First-principles data

With HSE, we obtain for Sc$_{2}$TeN (space group P4/mmm, no. 123) a theoretical band gap of 0.00 eV.

Calculations on strontium aluminum tantalate (space group P4/mmm, no. 123) (ordering with P4/mmm symmetry, 33% of pairs unlike) with HSE yield a theoretical band gap of 2.48 eV.

Calculations on In$_{3}$GaSb$_{4}$ (space group I$\bar{4}$2m, no. 121) with GGA-PBEsol yield a theoretical band gap of 0.00 eV.

With HSEsol, we obtain for Fe$_{5}$Ga (space group C2/m, no. 12) (spin-unpolarized) a theoretical band gap of 0.00 eV.